Calculated properties

## CH4 adsorbed on Mo(321) already carrying 5.4 C adatoms per square nanometre, 1.11 nm² cell
RPBE//rev-vdW-DF2 results
remark: the same calculation in rev-vdW-DF2 missed its lab check on clean surfaces; the surface itself rearranges; the layer rearranges into a lower form than its reference; the layer has a lower arrangement that the search missed; it binds differently on the clean surface
ΔΔE_ads vs. clean surface (positive = weaker binding): -0.15 eV

## atomic H adsorbed on Ir(111) precovered with 2.5 (MeCp) per nm², 1.61 nm² cell
RPBE//rev-vdW-DF2 results
remark: the same calculation in rev-vdW-DF2 missed its lab check on clean surfaces; the clean surface's cell may differ in width
ΔΔE_ads vs. clean surface (positive = weaker binding): 0.17 eV

## Ru(C6H6)(chd) adsorbed on Ru(0001) precovered with 7.5 NH per nm², 1.59 nm² cell, chd: 1,3-cyclohexadiene
RPBE//rev-vdW-DF2 results
remark: the same calculation in rev-vdW-DF2 missed its lab check on clean surfaces; it binds differently on the clean surface
ΔΔE_ads vs. clean surface (positive = weaker binding): 0.12 eV

## Rh(CH2CHCH2)3 adsorbed on Rh(111) already carrying 5.1 O adatoms per square nanometre, 1.57 nm² cell
optB88-vdW//rev-vdW-DF2 results
remark: the same calculation in rev-vdW-DF2 missed its lab check on clean surfaces; it may split as it lands
ΔΔE_ads vs. clean surface (positive = weaker binding): -0.08 eV